Simulation summary

Within DFT (PBEsol), a sheet of CaO4Cl2 is found to have an ionization potential of 4.83 eV.
Within HISS, a (100) slab of RbMgBi (No. 129) (4.9 Å film) is found to have an ionization potential of 3.20 eV.
A (11-20) slab of ordered GeHf0.5Ti0.5O3 (No. 160) (8.4 Å film) was studied in r2SCAN meta-GGA, where its ionization potential equals 4.44 eV.
Within rMS-RPBEl, the (100) surface of LiMgBN2 (I-4m2) (3.8 Å film) is found to have an ionization potential of 4.55 eV.
Within r2SCAN meta-GGA, a (11-20) slab of HgInPSe (No. 160) (10.5 Å film) is found to have an ionization potential of 5.55 eV.
A nanosheet of InS (No. 166) (2 layers) was studied in HSE06+D3, where its ionization potential equals 6.62 eV.
A (10-10) slab of Pb3SnS4 (No. 166) (6.0 Å film) was studied in HSE06 hybrid DFT, where its ionization potential equals 4.64 eV.
Within DFT (PBEsol), a (001)-oriented slab of ordered Cd0.5Hg0.5Te (about 12 Å thick (on the ordered crystal's own axes)) is found to have an ionization potential of 4.81 eV.
Within r2SCAN meta-GGA, a sheet of Ca2PbI6 (P-31m) (2 layers) is found to have an ionization potential of 6.72 eV.
Within DFT (PBEsol), a (110) slab of Ba2MgSO6 (No. 225) (5.5 Å film) is found to have an ionization potential of 4.75 eV.
A (010) slab of ordered Ga0.6Al0.4P0.8Sb0.2 (No. 44) (4.0 Å film) was studied in HISS, where its ionization potential equals 5.32 eV.
A (10-10) slab of In2Ga4As3Sb3 (No. 157) (19.1 Å film) was studied in DFT (PBEsol), where its ionization potential equals 4.52 eV.
A (010) slab of Mg2CdO3 (No. 9) (10.1 Å film) was studied in HISS, where its ionization potential equals 6.84 eV.
The (010) surface of Y4N2STe2 (C2/m) (7.9 Å film) was studied in r2SCAN meta-GGA, where its ionization potential equals 4.46 eV.
Within HSEsol, a (010) slab of KTlO (No. 12) (7.2 Å film) is found to have an ionization potential of 4.06 eV.
A (110) slab of GeTe2 (No. 122) (20.5 Å film) was studied in DFT-LDA, where its ionization potential equals 5.00 eV.